DFT results

With r²SCAN, we obtain for an In atom (bonded to 5 O; 3.80 Å from the defect) at an O vacancy holding one H (charge -1; as H on metal; the missing O was bonded to 1 In, 1 Ga and 1 Zn; nearest metals Zn at 1.6 Å, Ga at 2.0 Å, In at 2.5 Å, Ga at 3.2 Å and Zn at 3.7 Å) in low-density a-InGaZnO4 model with ρ = 4.75 g·cm⁻³ (remark: not checked against measurements; a learned potential made the glass; metals trap two of the electrons, and in HSE06 such forms are almost never as stable as charge +1; without the cell's charged background, about 0.2 eV higher per unit of positive charge; with the core hole its sign may differ) an initial-state chemical shift of the In 1s binding energy from its mean in the defect-free film of -0.28 eV and an initial-state In 1s core-level shift (CLS) from the same atom's binding energy in the pristine structure of -0.19 eV.
With r²SCAN, we obtain for an In atom (bonded to 6 O; 3.44 Å from the defect) at interstitial H (charge +1; as a hydroxyl; nearest metals Zn at 2.4 Å, Zn at 2.4 Å, Zn at 2.5 Å, Zn at 2.7 Å and Zn at 2.8 Å) in amorphous In-Ga-Zn oxide (In:Ga:Zn = 1:1:4) (remark: not checked against measurements; a learned potential made the glass; without the cell's charged background, about 0.2 eV higher per unit of positive charge; with the core hole its sign may differ) an initial-state chemical shift of the In 1s binding energy from its mean in the defect-free film of 0.37 eV and an initial-state In 1s core-level shift (CLS) from the same atom's binding energy in the pristine structure of 0.00 eV.
With r²SCAN, we obtain for an In atom (bonded to 5 O; 3.21 Å from the defect) at interstitial H (charge +1; as a hydroxyl; nearest metals Zn at 2.7 Å, In at 2.7 Å, In at 2.9 Å, Zn at 3.0 Å and In at 3.2 Å) in amorphous In-Zn-O with In:Zn = 2:1 (remark: not checked against measurements; a learned potential made the glass; without the cell's charged background, about 0.2 eV higher per unit of positive charge; with the core hole its sign may differ) an initial-state chemical shift of the In 1s binding energy from its mean in the defect-free film of -0.06 eV and an initial-state In 1s core-level shift (CLS) from the same atom's binding energy in the pristine structure of 0.02 eV.
With r²SCAN, we obtain for an In atom (bonded to 6 O; 4.00 Å from the defect) at an O vacancy holding one H (charge -1; as H on metal; the missing O was bonded to 2 In and 1 Ga; nearest metals In at 1.8 Å, In at 2.1 Å, Ga at 2.1 Å, In at 3.7 Å and Ga at 3.7 Å) in amorphous In-Ga-O with In:Ga = 1:1 (remark: not checked against measurements; a learned potential made the glass; metals trap two of the electrons, and in HSE06 such forms are almost never as stable as charge +1; without the cell's charged background, about 0.2 eV higher per unit of positive charge; with the core hole its sign may differ) an initial-state chemical shift of the In 1s binding energy from its mean in the defect-free film of -0.37 eV and an initial-state In 1s core-level shift (CLS) from the same atom's binding energy in the pristine structure of -0.13 eV.
With r²SCAN, we obtain for an In atom (bonded to 6 O; 2.60 Å from the defect) at interstitial H (charge -1; as a hydroxyl; nearest metals Ga at 2.4 Å, In at 2.6 Å, Ga at 2.6 Å, In at 3.0 Å and Zn at 3.1 Å) in amorphous In-Ga-Zn oxide (In:Ga:Zn = 2:3:1) (remark: not checked against measurements; a learned potential made the glass; metals trap two of the electrons, and in HSE06 such forms are almost never as stable as charge +1; without the cell's charged background, about 0.2 eV higher per unit of positive charge; with the core hole its sign may differ) an initial-state chemical shift of the In 1s binding energy from its mean in the defect-free film of -0.45 eV and an initial-state In 1s core-level shift (CLS) from the same atom's binding energy in the pristine structure of 0.23 eV.
Calculations on an In atom (bonded to 6 O; to 5 O without the defect; 3.43 Å from the defect) at interstitial H (charge -1; as H on metal; nearest metals In at 1.9 Å, In at 2.0 Å, In at 2.7 Å, In at 2.9 Å and In at 3.4 Å) in amorphous In-Zn-O with In:Zn = 5:1 with r²SCAN (remark: not checked against measurements; a learned potential made the glass; usually not the lowest form at this charge; includes a lasting rearrangement of the glass; without the cell's charged background, about 0.2 eV higher per unit of positive charge; with the core hole its sign may differ) yield an initial-state chemical shift of the In 1s binding energy from its mean in the defect-free film of -0.18 eV and an initial-state In 1s core-level shift (CLS) from the same atom's binding energy in the pristine structure of -0.20 eV.
With r²SCAN, we obtain for an In atom (with a share of the trapped electrons; neighbours O at 2.16, 2.17, 2.26 and 2.28 Å; nearest metal In at 2.93 Å; 3.53 Å from the defect) at interstitial H (charge -1; as a hydroxyl; nearest metals In at 2.6 Å, In at 2.7 Å, In at 3.0 Å, In at 3.2 Å and In at 3.2 Å) in In2O3 (amorphous) (remark: not checked against measurements; a learned potential made the glass; it may ionize in a larger cell; metals trap two of the electrons, and in HSE06 such forms are almost never as stable as charge +1; includes a lasting rearrangement of the glass; without the cell's charged background, about 0.2 eV higher per unit of positive charge; with the core hole its sign may differ) an initial-state chemical shift of the In 1s binding energy from its mean in the defect-free film of 0.51 eV and an initial-state In 1s core-level shift (CLS) from the same atom's binding energy in the pristine structure of 0.31 eV.
With r²SCAN, we obtain for an In atom (bonded to 6 O; 3.24 Å from the defect) at interstitial H (charge +1; as a hydroxyl; nearest metals Zn at 2.5 Å, In at 2.5 Å, In at 2.6 Å, Ga at 2.7 Å and In at 3.1 Å) in amorphous In-Ga-Zn-O (In:Ga:Zn = 2:1:1) (remark: not checked against measurements; a learned potential made the glass; without the cell's charged background, about 0.2 eV higher per unit of positive charge; with the core hole its sign may differ) an initial-state chemical shift of the In 1s binding energy from its mean in the defect-free film of -0.04 eV and an initial-state In 1s core-level shift (CLS) from the same atom's binding energy in the pristine structure of 0.14 eV.
Calculations on an In atom (bonded to 5 O; 3.65 Å from the defect) at interstitial H (charge -1; as a hydroxyl; nearest metals Ga at 2.4 Å, In at 2.6 Å, In at 2.7 Å, Zn at 3.3 Å and In at 3.6 Å) in amorphous In-Ga-Zn-O (In:Ga:Zn = 3:1:2) with r²SCAN (remark: not checked against measurements; a learned potential made the glass; it may ionize in a larger cell; metals trap two of the electrons, and in HSE06 such forms are almost never as stable as charge +1; without the cell's charged background, about 0.2 eV higher per unit of positive charge; with the core hole its sign may differ) yield an initial-state chemical shift of the In 1s binding energy from its mean in the defect-free film of -0.52 eV and an initial-state In 1s core-level shift (CLS) from the same atom's binding energy in the pristine structure of -0.06 eV.
Calculations on an In atom (with a share of the trapped electrons; neighbours O at 2.21, 2.28, 2.32, 2.33 and 2.36 Å; nearest metal Ga at 3.23 Å; 1.97 Å from the defect) at an O vacancy (charge 0; the missing O was bonded to 3 In and 1 Zn; nearest metals In at 1.9 Å, In at 2.0 Å, In at 2.4 Å, Zn at 2.7 Å and Ga at 3.6 Å) in amorphous In-Ga-Zn-O (In:Ga:Zn = 4:1:1) with r²SCAN (remark: not checked against measurements; a learned potential made the glass; it may ionize in a larger cell; with the core hole its sign may differ) yield an initial-state chemical shift of the In 1s binding energy from its mean in the defect-free film of 0.50 eV and an initial-state In 1s core-level shift (CLS) from the same atom's binding energy in the pristine structure of 0.48 eV.
Calculations on an In atom (bonded to 5 O; 2.85 Å from the defect) at an O vacancy holding two H (charge +2; as one H on metal and a hydroxyl; the missing O was bonded to 2 In, 1 Ga and 1 Zn; nearest metals In at 2.1 Å, Zn at 2.2 Å, In at 2.2 Å, Ga at 2.4 Å and Ga at 3.7 Å) in amorphous In-Ga-Zn-O (In:Ga:Zn = 10:1:1) with r²SCAN (remark: not checked against measurements; a learned potential made the glass; without the cell's charged background, about 0.2 eV higher per unit of positive charge; with the core hole its sign may differ) yield an initial-state chemical shift of the In 1s binding energy from its mean in the defect-free film of 0.22 eV and an initial-state In 1s core-level shift (CLS) from the same atom's binding energy in the pristine structure of 0.27 eV.
Calculations on an In atom (bonded to 5 O and 1 H; to 6 O without the defect; 2.25 Å from the defect) at an O vacancy holding one H (charge -1; as H on metal; the missing O was bonded to 3 In and 1 Ga; nearest metals Ga at 1.6 Å, In at 2.3 Å, In at 2.6 Å, In at 3.0 Å and In at 3.6 Å) in amorphous In-Ga-O with In:Ga = 3:1 with r²SCAN (remark: not checked against measurements; a learned potential made the glass; it may ionize in a larger cell; metals trap two of the electrons, and in HSE06 such forms are almost never as stable as charge +1; without the cell's charged background, about 0.2 eV higher per unit of positive charge; with the core hole its sign may differ) yield an initial-state chemical shift of the In 1s binding energy from its mean in the defect-free film of 0.08 eV and an initial-state In 1s core-level shift (CLS) from the same atom's binding energy in the pristine structure of -0.20 eV.
Calculations on an In atom (bonded to 6 O; 3.70 Å from the defect) at an O vacancy holding one H (charge +1; as H on metal; the missing O was bonded to 2 In and 1 Zn; nearest metals In at 1.9 Å, Zn at 2.3 Å, In at 2.6 Å, Ga at 2.9 Å and Ga at 3.3 Å) in amorphous In-Ga-Zn-O (In:Ga:Zn = 3:2:1) with r²SCAN (remark: not checked against measurements; a learned potential made the glass; includes a lasting rearrangement of the glass; without the cell's charged background, about 0.2 eV higher per unit of positive charge; with the core hole its sign may differ) yield an initial-state chemical shift of the In 1s binding energy from its mean in the defect-free film of 0.17 eV and an initial-state In 1s core-level shift (CLS) from the same atom's binding energy in the pristine structure of -0.08 eV.
With r²SCAN, we obtain for an In atom (with a share of the trapped electrons; neighbours O at 2.12, 2.27, 2.29, 2.34 and 2.36 Å; nearest metal Zn at 2.84 Å; 2.01 Å from the defect) at an O vacancy (charge 0; the missing O was bonded to 3 In; nearest metals In at 2.0 Å, Zn at 2.2 Å, In at 2.4 Å, In at 2.5 Å and In at 2.9 Å) in amorphous In-Ga-Zn-O (In:Ga:Zn = 5:1:3) (remark: not checked against measurements; a learned potential made the glass; the structure isn't a minimum in HSE06; it may ionize in a larger cell; with the core hole its sign may differ) an initial-state chemical shift of the In 1s binding energy from its mean in the defect-free film of 0.24 eV and an initial-state In 1s core-level shift (CLS) from the same atom's binding energy in the pristine structure of 0.42 eV.
Calculations on an In atom (with a share of the trapped electrons; neighbours O at 2.18, 2.19 and 2.21 Å; nearest metal Zn at 2.62 Å; 5.62 Å from the defect) at interstitial H (charge -1; as a hydroxyl; nearest metals Zn at 2.3 Å, Zn at 2.3 Å, Zn at 2.5 Å, In at 2.6 Å and Ga at 2.7 Å) in amorphous In-Ga-Zn oxide (In:Ga:Zn = 5:1:6) with r²SCAN (remark: not checked against measurements; a learned potential made the glass; it may ionize in a larger cell; metals trap two of the electrons, and in HSE06 such forms are almost never as stable as charge +1; includes a lasting rearrangement of the glass; without the cell's charged background, about 0.2 eV higher per unit of positive charge; with the core hole its sign may differ) yield an initial-state chemical shift of the In 1s binding energy from its mean in the defect-free film of 0.21 eV and an initial-state In 1s core-level shift (CLS) from the same atom's binding energy in the pristine structure of 0.19 eV.
Calculations on an In atom (bonded to 6 O; 3.99 Å from the defect) at an O vacancy (charge +2; the missing O was bonded to 3 In and 1 Ga; nearest metals In at 2.0 Å, In at 2.4 Å, In at 2.7 Å, Ga at 2.9 Å and In at 3.2 Å) in amorphous In-Ga-Zn-O (In:Ga:Zn = 4:2:3) with r²SCAN (remark: not checked against measurements; a learned potential made the glass; without the cell's charged background, about 0.2 eV higher per unit of positive charge; with the core hole its sign may differ) yield an initial-state chemical shift of the In 1s binding energy from its mean in the defect-free film of -0.67 eV and an initial-state In 1s core-level shift (CLS) from the same atom's binding energy in the pristine structure of 0.11 eV.
Calculations on an In atom (bonded to 5 O; 3.91 Å from the defect) at an O vacancy (charge 0; the missing O was bonded to 4 In; nearest metals In at 1.9 Å, In at 2.1 Å, In at 2.2 Å, In at 2.4 Å and Zn at 3.5 Å) in amorphous In-Zn-O with In:Zn = 1:1 with r²SCAN (remark: not checked against measurements; a learned potential made the glass; it may ionize in a larger cell; with the core hole its sign may differ) yield an initial-state chemical shift of the In 1s binding energy from its mean in the defect-free film of 0.08 eV and an initial-state In 1s core-level shift (CLS) from the same atom's binding energy in the pristine structure of 0.01 eV.
Calculations on an In atom (bonded to 5 O; 2.86 Å from the defect) at interstitial H (charge -1; as a hydroxyl; nearest metals In at 2.6 Å, Zn at 2.7 Å, In at 2.7 Å, In at 2.7 Å and In at 2.8 Å) in amorphous In-Ga-Zn-O (In:Ga:Zn = 2:1:2) with r²SCAN (remark: not checked against measurements; a learned potential made the glass; it may ionize in a larger cell; metals trap two of the electrons, and in HSE06 such forms are almost never as stable as charge +1; includes a lasting rearrangement of the glass; without the cell's charged background, about 0.2 eV higher per unit of positive charge; with the core hole its sign may differ) yield an initial-state chemical shift of the In 1s binding energy from its mean in the defect-free film of 0.56 eV and an initial-state In 1s core-level shift (CLS) from the same atom's binding energy in the pristine structure of 0.04 eV.
Calculations on an In atom (bonded to 5 O; 3.37 Å from the defect) at an O vacancy holding one H (charge -1; as H on metal; the missing O was bonded to 3 Ga; nearest metals Ga at 2.1 Å, Ga at 2.2 Å, Ga at 2.3 Å, Ga at 3.1 Å and Ga at 3.7 Å) in amorphous In-Ga-O with In:Ga = 1:5 with r²SCAN (remark: not checked against measurements; a learned potential made the glass; metals trap two of the electrons, and in HSE06 such forms are almost never as stable as charge +1; includes a lasting rearrangement of the glass; without the cell's charged background, about 0.2 eV higher per unit of positive charge; with the core hole its sign may differ) yield an initial-state chemical shift of the In 1s binding energy from its mean in the defect-free film of 0.48 eV and an initial-state In 1s core-level shift (CLS) from the same atom's binding energy in the pristine structure of 0.24 eV.